According to DFT (PBEsol), hexagonal SrBa₂Cl₆ [P6̄2m] has a C13 of 27.28 GPa, a C33 of 57.56 GPa, a C44 of 20.17 GPa and a ν_VRH of 0.307.
According to r2SCAN meta-GGA, tetragonal Ni₂PdPt₃Fe₆ [P4/mmm] has a C13 of 161.4 GPa, a C33 of 287.9 GPa, a C44 of 100.7 GPa, a maximum spin magnetic moment on a single atom of 3.236 μB and a ν_VRH of 0.323.